Calculations on the (11-20) surface of Co4PtNi in P6/mmm (4.0 Å film) with DFT-PBEsol yield a net spin moment of 1.42 Bohr magnetons per atom.
Calculations on TiTa<sub>2</sub>NbMo<sub>4</sub> in R-3m with DFT-r2SCAN yield a calculated bandgap energy of 0.00 eV.
With rVV10, we obtain for ZrRh in Cmcm a calculated bandgap energy of 0.00 eV. Experimentally, ZrRh (phase not stated) has a band gap of 0 eV (a metal, no gap).
With DFT-PBEsol, we obtain for Cd substituting for Cr in MgCr2O4 in I41/amd (1 in 8) a substitutional energy of 3.13 eV.